First-principles data

cubic perovskite PbVO3, antiferromagnetic order between adjacent (001) planes | DFT-r2SCAN (remark: doubtful: it includes the strain energy of another functional's geometry) | energy relative to the ferromagnetically initialized configuration 18.32 meV per V atom
WPtPd intermetallic [Imm2] | DFT-PBEsol | largest W–ligand distance in the first coordination shell 2.768 Å
ordered GaTe0.75S0.25 [P3m1], (0001) in-plane biaxial strain of -1% | PBE0@PBE | theoretical E_g 1.42 eV
ordered WSe1.25Te0.75 [P3m1], (0001) in-plane biaxial strain of +1.5% | PBE+D3(BJ) | average volume per atom 21.9 Å^3/atom
hexagonal molybdenum disilicide, uniaxial strain ∥ [1-100]: +2.4% | DFT (LDA) | lowest ω_opt(Γ) (< 0 if imaginary) 197.9 cm⁻¹
Li2TaSbO6 [R3] | WC | theoretical direct band gap 3.337 eV
Zr4W3N7 (zirconium tungsten nitride) [C2/m] | DFT-PBEsol | average volume per atom 11.1 Å^3/atom
WSSe, sheet, +1.5% biaxial strain in its plane | SCAN | lowest ω_opt(Γ) (< 0 if imaginary) 203.2 cm⁻¹
cubic nickel chromite, uniaxial strain ∥ [001]: -2.25% | rigid-ion Morse (force field) | energy relative to the unstrained structure 2.316 meV/atom | uniaxial normal stress (compression negative) -2.999 GPa
PbSnSSe [Pmm2], -1.5% uniaxial strain along [001] | DFT (LDA) | average volume per atom 25.3 Å^3/atom
monoclinic NiTi, (010) in-plane biaxial strain of -4.5% | DFT-PBE | D(E) averaged from about 0.2 eV below to about 0.2 eV above E_F 0.852 states/eV per atom | mean Fermi velocity ⟨v_F⟩ 1.859 10⁵ m/s | energy relative to the unstrained structure 36.34 meV/atom | mean biaxial stress (tension positive) -9.824 GPa
AgInAu2Sn intermetallic [P3m1], (10-10) in-plane biaxial strain of -2.4% | DFT-PBE (remark: doubtful) | energy relative to the unstrained structure 0.713 meV/atom
ScVBr6 (scandium vanadium bromide) [P-31m], uniaxial strain ∥ [1-100]: +2% | optB88-vdW | net magnetic moment μ 0.25 Bohr magnetons per atom
Sb2Se2Te, sheet | DFT-PBEsol | theoretical direct band gap 0.941 eV
PbMgSe2 (lead magnesium selenide) [P3m1] | DFT-PBEsol | mass per unit volume 5.126 g/cm3 | mean nearest-neighbour distance 2.659 Å | cell parameter a 4.263 Å | lattice parameter c 8.014 Å | average distance from the Mg site to its 4 nearest neighbors 2.589 Å
La2PN [P4/mmm] | optB88-vdW | G_VRH 54.64 GPa | Young's modulus (Voigt–Reuss–Hill average) 134.7 GPa | C11 155.0 GPa | C12 57.84 GPa | C13 37.94 GPa | C33 178.6 GPa
NaScW2O8 (sodium scandium tungsten oxide) [I-4] | DFT-r2SCAN | theoretical E_g 3.67 eV
In4N3Sb [Pmm2] | DFT-r2SCAN | formation energy 0.07 eV/atom
TiWO5 (titanium tungsten oxide) [Pmc2_1], (001) in-plane biaxial strain of -2% | DFT-PBE | energy relative to the unstrained structure 3.181 meV/atom | mean biaxial stress (tension positive) -1.329 GPa
ordered TiCl1.5I1.5 [Pm], uniaxial strain ∥ [010]: +0.75% | vdW-DF-cx | average volume per atom 30.2 Å^3/atom
MgZr2N3Cl [P4/mmm] | PET-OMAD-S (machine-learned potential) | G_VRH 93.13 GPa | Young's modulus (Voigt–Reuss–Hill average) 234.2 GPa | C11 380.9 GPa | C12 80.61 GPa | C13 33.42 GPa | C33 393.2 GPa
SnPtS4 (tin platinum sulfide) [Imma], [100]–[010] shear strain: +3% | DFT-PBEsol (remark: doubtful) | CBM effective mass 0.44 m_e
Zr2Nb2WC5 [R-3m] | DFT-PBEsol | average volume per atom 11.5 Å^3/atom
ordered InTe0.25Se0.5S0.25 [P3m1] | PBE+D3(BJ) (remark: doubtful: the gap is so narrow that the bands may be inverted) | hole eff. mass (directional harmonic avg.) 0.192 m_e
La2PbHfO6 (lanthanum lead hafnium oxide) [R-3], P = 4 GPa | DFT-PBE | CBM effective mass 1.65 m_e
SnPt2Te6 (tin platinum telluride) [P-3m1], uniaxial strain ∥ [0001]: -0.8% | PBE+D3(BJ) | theoretical E_g 0.00 eV
wurtzite aluminum arsenide [P6_3mc], (0001) in-plane biaxial strain of +1.5% | DFT-PBE | theoretical direct band gap 1.414 eV [experiment: unstrained AlAs (zincblende, F-43m): smallest direct gap 3.02 eV (300 K)]
NbWReS6 (niobium tungsten rhenium sulfide), 2D form | DFT-PBEsol | theoretical E_g 1.30 eV
ordered Sc0.375In0.125Al0.5N [R-3m], using the Sc3GaAl4N8 cell parameters | DFT-PBE | theoretical E_g 1.38 eV
simple cubic arsenic | PBE+D3(BJ) | mean Fermi velocity ⟨v_F⟩ 16.75 10⁵ m/s
NbMnCoAl [F-43m], -1% biaxial strain in the (001) plane | MACE-MPA-0 (machine-learned potential) | energy relative to the unstrained structure 2.347 meV/atom | mean biaxial stress (tension positive) -2.837 GPa
ordered SnSSe0.5Te0.5 [P3m1], +1.5% (0001) biaxial strain, out-of-plane dimension fixed | PBE+D3(BJ) | D(E) averaged from about 0.2 eV below to about 0.2 eV above E_F 0.240 states/eV per atom | energy relative to the unstrained structure 3.896 meV/atom | mean biaxial stress (tension positive) 1.718 GPa